Simulation summary

[rev-vdW-DF2] H2 adsorbed on Mo(321) with an F precoverage of 10.8 nm⁻², cell cross-section 1.11 nm^2: H–H bond distance in the adsorbate = 0.75 Å
[rev-vdW-DF2] H2 on EtCp-precovered Ru(0001) (2.5 EtCp/nm²), cell cross-section 1.59 nm^2 (remark: an adsorbed state may be short-lived; only a state on top of the layer, and a chemisorbed one may have been missed): H–H bond distance in the adsorbate = 0.76 Å